Within PW91, Bi2O2S (space group No. 160) (remark: doubtful: it includes the strain energy of another functional's geometry) is found to have a ΔEf of -0.73 eV atom⁻¹.
Sr2CoB6O12 (space group No. 148) was studied in PBE+U, where its ΔEf equals -2.86 eV atom⁻¹.